DFT results

Task: estimate the rev-vdW-DF2 result for the reaction Ru(tmm)(CO)3* → Ru(tmm)(CO)2* + CO* on Ru(0001) precovered with 7.5 H per nm² (1.59 nm² cell, tmm: trimethylenemethane) (remark: this method missed its lab check on clean surfaces' barriers; no saddle, as the path falls straight to the products).
Answer: E_a,app along the proposed path (gas-phase reactant as reference) -3.06 eV